We ran AM05 on the MgRuO4(001) surface (space group P2/c, no. 13) (film thickness 7.6 Å) and found that its density of states within about 0.2 eV of the Fermi level is 0.616 states/eV per atom.
When the Ca4Se3(10-11) surface (space group R-3m, no. 166) (film thickness 3.5 Å) is calculated with r²SCAN (remark: doubtful), the density of states within about 0.2 eV of the Fermi level is 0.467 states/eV per atom.
When the Sr2Cu6As5(101) surface (space group I4/mmm, no. 139) (film thickness 8.2 Å) is calculated with TASK (remark: doubtful: the cells may differ in a second way, such as a distortion that only some of them made, so their differences needn't come from the stated change), the density of states within about 0.2 eV of the Fermi level is 0.363 states/eV per atom.
When the (110) surface of TiRuPtAl (space group P4mm) (11.1 Å film) is calculated with LDA, the density of states within about 0.2 eV of the Fermi level is 0.396 states/eV per atom.
We ran r2SCAN+D3(BJ)-ATM+SOC on the Zr2TiN(11-20) surface (space group P63/mmc, no. 194) (film thickness 7.9 Å) and found that its density of states within about 0.2 eV of the Fermi level is 0.880 states/eV per atom.
We ran HSE06 on a (10-11)-oriented film of HfB2 (thickness: approx. 15 Å) and found that its density of states within about 0.2 eV of the Fermi level is 0.141 states/eV per atom.
We ran r2SCAN+rVV10 on the Ni2Si(100) surface (space group P4/nmm, no. 129) (film thickness 11.9 Å) and found that its density of states within about 0.2 eV of the Fermi level is 0.352 states/eV per atom.
When the Fe5Si(101) surface (space group P4/mmm, no. 123) (film thickness 10.6 Å) is calculated with HSE06, the density of states within about 0.2 eV of the Fermi level is 0.283 states/eV per atom, the spin polarisation near the Fermi level is -30.35 % and the largest spin moment on one atom is 3.207 μB.
We ran vdW-DF-cx on a (100)-oriented film of CaFe2SiP (thickness: approx. 8 Å) and found that its density of states within about 0.2 eV of the Fermi level is 0.773 states/eV per atom, its spin polarisation near the Fermi level is -34.48 % and its largest spin moment on one atom is 1.645 μB.
We ran HSE06 on the V7Pt(100) surface (space group I4/mmm, no. 139) (film thickness 8.4 Å) and found that its density of states within about 0.2 eV of the Fermi level is 0.677 states/eV per atom.
When the AuCu5Sn6(11-20) surface (space group R-3, no. 148) (film thickness 10.8 Å) is calculated with vdW-DF-cx, the density of states within about 0.2 eV of the Fermi level is 0.439 states/eV per atom.
We ran HSEsol on the (110) surface of Ni4Si (space group I4/m) (7.7 Å film) and found that its density of states within about 0.2 eV of the Fermi level is 0.466 states/eV per atom.
When the AuAg6Zn2(110) surface (space group C2/m, no. 12) (film thickness 11.4 Å) is calculated with vdW-DF2, the density of states within about 0.2 eV of the Fermi level is 0.242 states/eV per atom.
We ran PBEsol on the Sc3RuPt2(110) surface (space group P4/mmm, no. 123) (film thickness 9.3 Å) (remark: doubtful) and found that its density of states within about 0.2 eV of the Fermi level is 0.492 states/eV per atom.
When the Rh8Ni(110) surface (space group I4/mmm, no. 139) (film thickness 22.5 Å) is calculated with r2SCAN+rVV10, the density of states within about 0.2 eV of the Fermi level is 1.556 states/eV per atom.
We ran HSE06 on the ZrAu2Al(110) surface (space group Fm-3m, no. 225) (film thickness 9.3 Å) and found that its density of states within about 0.2 eV of the Fermi level is 0.490 states/eV per atom.
We ran WC on the (110) surface of YWC2 (space group Pnma) (4.3 Å film) and found that its density of states within about 0.2 eV of the Fermi level is 0.304 states/eV per atom.
When a (001)-oriented film of TiPSe (thickness t ≈ 12 Å (ordered-cell indices), S substitution at the outermost Se sites) is calculated with LDA, the density of states within about 0.2 eV of the Fermi level is 0.472 states/eV per atom.
We ran r²SCAN on the Au4Zn(10-11) surface (space group R-3m, no. 166) (film thickness 10.0 Å) and found that its density of states within about 0.2 eV of the Fermi level is 0.293 states/eV per atom.
We ran r²SCAN on the AmOCl(101) surface (space group P4/nmm, no. 129) (film thickness 13.6 Å) (remark: doubtful) and found that its density of states within about 0.2 eV of the Fermi level is 0.342 states/eV per atom and its spin polarisation near the Fermi level is 100 %.
When the PdPtSb2(10-10) surface (space group P-3m1, no. 164) (film thickness 3.6 Å) is calculated with HSE06, the density of states within about 0.2 eV of the Fermi level is 0.624 states/eV per atom.
We ran mBEEF on Mg6ZnIn2 (space group P-62m, no. 189) and found that its density of states within about 0.2 eV of the Fermi level is 0.440 states/eV per atom.
When NbMo (space group P4/nmm, no. 129) is calculated with rVV10, the density of states within about 0.2 eV of the Fermi level is 0.633 states/eV per atom.
When BaLa4 (space group I4/mmm) is calculated with HSEsol, the density of states within about 0.2 eV of the Fermi level is 1.221 states/eV per atom.